Simulation summary

A15 V3Au (Pm-3n)
functional: PET-OMAD-S (machine-learned potential)
formation energy: -0.09 eV/atom

Ti2CuGa (P4/mmm)
functional: PET-OMAD-S (machine-learned potential)
formation energy: -0.29 eV/atom